DFT results

SiC3 (Imm2), uniaxially strained by +3% along [100]; PBE+D3(BJ); hole mass (harmonic mean over directions): 0.543 m_e
beta-BiI, biaxially strained by +2.4% in the (100) plane; DFT (LDA) (remark: doubtful: the gap is so narrow that the bands may be inverted); hole mass (harmonic mean over directions): 0.147 m_e
In3ScAl2N6 (P31m); DFT (r2SCAN); hole mass (harmonic mean over directions): 0.617 m_e; shear modulus (Hill average): 69.26 GPa; Young's modulus (Hill average): 181.8 GPa; elastic constant C11: 257.5 GPa; elastic constant C12: 124.4 GPa
thortveitite-type Y2Si2O7, uniaxially strained by +3% along [001]; DFT (PBEsol); hole mass (harmonic mean over directions): 2.943 m_e; energy relative to the unstrained cell: 4.202 meV/atom; uniaxial stress, positive in tension: 3.691 GPa
ScGaP2O8 (P-4), (001) in-plane biaxial strain of +2%, no out-of-plane cell relaxation; DFT (PBEsol) (remark: doubtful); hole mass (harmonic mean over directions): 4.520 m_e
Bi2AlFeO6 (R3); mBJ (remark: not the ground state; doubtful); hole mass (harmonic mean over directions): 2.283 m_e
ordered LuTa0.5Nb0.5O4 (Immm), uniaxially strained by +2.4% along [001]; DFT (r2SCAN); hole mass (harmonic mean over directions): 2.677 m_e; energy relative to the unstrained cell: 6.149 meV/atom; uniaxial stress, positive in tension: 6.764 GPa
In6TeS5, sheet, -0.75% uniaxial strain along a shortest lattice vector; DFT (PBEsol) (remark: doubtful); hole mass (harmonic mean over directions): 3.654 m_e
SrBaZr2O6 (Pmm2); DFT (PBEsol) (remark: doubtful); hole mass (harmonic mean over directions): 1.315 m_e
ordered Hf0.5Zr0.25Ti0.25O2 (Pmm2), under 4.5 GPa; PBE+U; hole mass (harmonic mean over directions): 1.633 m_e
monoclinic KO3Cl; DFT (PBEsol) (remark: doubtful); hole mass (harmonic mean over directions): 6.135 m_e
Ag5PS4I2 (Amm2); DFT (PBEsol); hole mass (harmonic mean over directions): 0.902 m_e
LaTaO4 (P2/c); RPBE; hole mass (harmonic mean over directions): 1.950 m_e
magnesite (MgCO3) (R-3c), +1.5% biaxial strain in the (11-20) plane; DFT (PBE) (remark: doubtful); hole mass (harmonic mean over directions): 3.023 m_e
γ-Bi2Sn2O7, +2% axial strain along [001] at fixed cross-section; DFT (PBE) (remark: doubtful); hole mass (harmonic mean over directions): 3.522 m_e
MgInAlO4 (R3m), under 3 GPa; DFT (PBEsol); hole mass (harmonic mean over directions): 2.474 m_e